Calculated properties

At the DD-PBE0 on HSE06 geometries level, a Fe–Li defect pair (Fe_{Ga}–Li_{Ga}) in hexagonal gallium(III) nitride (charge -2, spin 5/2, about Cs symmetry, nucleus: Ga with 4 N at 1.93 to 1.96 Å, 3.18 Å from the atom with the most spin, mean of 2 alike) shows an e²qQ/h for ⁶⁹Ga of -6.42 MHz and a local spin population from Voronoi analysis of 0.009 electrons.